First-principles data

crystal, symmetry, system, measured, theory, remark, result
Bi2O2(C4O4), C2/m, -, -, HSE06, -, theoretical monolayer band gap 4.14 eV
GdO24Y15, #5, -, -, r2SCAN, -, heat of formation -3.86 eV/atom
stibnite-type BiSbSe3, -, antisite Bi on the Sb sublattice (BiSb), -, HSE06, further charges may be stable, (2+/0) defect level above the top of the valence band 0.11 eV; (2+/0) defect level below the bottom of the conduction band 1.22 eV
CsCuSe3U(0 1 0), #63, "outermost layer Cs, subsurface 2 Se, from the bulk band edges", -, r²SCAN+rVV10, -, electron affinity 1.72 eV
PdPt3Y4(0 0 1), #6, "outermost layer Pd, subsurface Y and, on the other side, outermost layer Pt, subsurface Y", -, r2SCAN, -, "average surface formation energy 1.31 J/m²; average of the principal surface stresses (mean of both faces, tension positive) 0.9 N/m"
Co7Nb2(0 1 0), #69, "outermost layer Nb2Co, subsurface 2 Co", -, r2SCAN, -, work function Φ 4.28 eV
gahnite (Al2O4Zn), -, vacant Zn site (VZn), -, r²SCAN with HSE06 band edges, -, unpaired electron number in the q = -1 state 1; unpaired electron number in the q = -2 state 0.00
O2Si(1 1 0), #9, "outermost layer O, subsurface SiO, from the bulk band edges", O2Si (amorphous): ionisation energy = 9.4 eV, HSE06, -, ionization potential (IP) 11.99 eV
alpha-Al2O3, #167, La-on-Al substitution (LaAl), -, HSE06, -, (2+/+) defect level above the top of the valence band 0.55 eV; (2+/+) defect level below the bottom of the conduction band 7.54 eV; (+/0) defect level above the top of the valence band 0.73 eV; (+/0) defect level below the bottom of the conduction band 7.36 eV
As4Be2GeSi, #82, "H in an interstitial position (H_i), growth conditions giving the lowest defect formation energy", -, r²SCAN with HSE06 band edges, -, formation energy (E_F = E_g/2) 2.03 eV
MgRh5Sc4(0 0 1), #123, "outermost layer Mg, subsurface Rh and, on the other side, outermost layer Rh, subsurface Sc", -, r2SCAN, -, "average surface formation energy 1.72 J/m²; average of the principal surface stresses (mean of both faces, tension positive) 0.1 N/m"
CuO3Se, #12, -, -, r²SCAN+rVV10, -, theoretical monolayer band gap 1.45 eV; theoretical monolayer direct band gap 1.46 eV